First-principles data

Task: estimate the DLPNO-CCSD(T)/CBS//B3LYP-D4 plus ωB97M-V/SMD solvation result for HF-mediated B–F bond scission of [B(OH)$_2$F-F]⁻ by water in aqueous medium (microsolvated by 3 additional H2O, c(etchant) = 1 mol/L, dissociative path) (remark: this method missed its lab check).
Answer: ΔG$_{RC}$ relative to isolated reactants (T = 25 °C) 16.5 kJ mol⁻¹, Gibbs energy of the first transition state relative to the separated reactants (B-F breaks and H transfer, 25 °C) 70.1 kJ/mol, Gibbs energy of the reaction intermediate referenced to the infinitely separated reactants (after bond scission, with no group in its place, 25 °C) 39.7 kJ mol⁻¹, ΔG(separated reactants → TS2) for B–O bond formation with transfer of H at 25 °C 52.6 kJ mol⁻¹ and product-complex free energy at 25 °C, referenced to the free reactants 42.5 kJ mol⁻¹